Calculations on BN in F-43m (-3% uniaxial strain along [110]) with DFT-PBE yield a strain energy of 16.26 meV/atom and an applied uniaxial stress (σ > 0 for tension) of -29.13 GPa.
Calculations on ordered Sn0.25Si0.75 in Fmm2 (+1% biaxial strain in the (001) plane, other dimensions held) with GFN1-xTB (tight binding) yield a strain energy of 2.662 meV/atom and a mean in-plane stress (negative in compression) of 1.647 GPa.
With DFT (LDA), we obtain for SnPb2S2Se in I4/mmm (-0.75% biaxial strain in the (001) plane) a strain energy of 1.488 meV/atom and a mean in-plane stress (negative in compression) of -1.298 GPa.
With PET-MAD-S 1.6 (machine-learned potential), we obtain for GaSrSiH in P3m1 (+2% biaxial strain in the (0001) plane, other dimensions held) a strain energy of 7.421 meV/atom and a mean in-plane stress (negative in compression) of 3.024 GPa.
Calculations on Al2InP2As in I-4m2 (+1.5% biaxial strain in the (001) plane) with revTPSS yield a strain energy of 3.145 meV/atom and a mean in-plane stress (negative in compression) of 1.508 GPa.
With PET-OMat-S+D3(BJ) (machine-learned potential), we obtain for brucite MgH2O2 in P-3m1 (+3% biaxial strain in the (0001) plane) a strain energy of 8.639 meV/atom and a mean in-plane stress (negative in compression) of 5.542 GPa.
With DFT-PBE, we obtain for ordered Si0.5Sn0.5 in P-6m2 (+0.75% biaxial strain in the (0001) plane) a strain energy of 1.349 meV/atom and a mean in-plane stress (negative in compression) of 0.969 GPa.
Calculations on beta-cristobalite SiO2 in I-42d (-2% uniaxial strain along [001]) with non-SCC DFTB (tight binding) yield a strain energy of 1.475 meV/atom and an applied uniaxial stress (σ > 0 for tension) of -1.626 GPa.
With rSCAN, we obtain for antifluorite Na2Se in Fm-3m (-1.5% uniaxial strain along [001]) a strain energy of 0.730 meV/atom and an applied uniaxial stress (σ > 0 for tension) of -0.555 GPa.
Calculations on galena (PbS) in Fm-3m (+3% biaxial strain in the (001) plane, other dimensions held) with DFT-r2SCAN yield a strain energy of 20.50 meV/atom and a mean in-plane stress (negative in compression) of 3.831 GPa.
With SevenNet-0 (machine-learned potential), we obtain for NiAs-type CuSn (+2% uniaxial strain along [0001]) a strain energy of 1.719 meV/atom and an applied uniaxial stress (σ > 0 for tension) of 1.457 GPa.
With PW91, we obtain for O3-ScNaO2 (+2% biaxial strain in the (0001) plane) a strain energy of 8.592 meV/atom and a mean in-plane stress (negative in compression) of 5.812 GPa.
With DFT (LDA), we obtain for zinc-blende BP (+0.5% uniaxial strain along [111]) a strain energy of 0.375 meV/atom and an applied uniaxial stress (σ > 0 for tension) of 2.117 GPa.
Calculations on KLiSe in P4/nmm (+1.5% biaxial strain in the (110) plane) with PET-MAD-S 1.6 (machine-learned potential) yield a strain energy of 1.756 meV/atom and a mean in-plane stress (negative in compression) of 0.760 GPa.
With LAK, we obtain for cubic GaSb (-2% uniaxial strain along [001]) a strain energy of 2.779 meV/atom and an applied uniaxial stress (σ > 0 for tension) of -1.468 GPa.
Calculations on antifluorite Rb2Se in Fm-3m (+2.4% biaxial strain in the (001) plane, other dimensions held) with PET-MAD-S 1.6 (machine-learned potential) yield a strain energy of 5.098 meV/atom and a mean in-plane stress (negative in compression) of 0.757 GPa.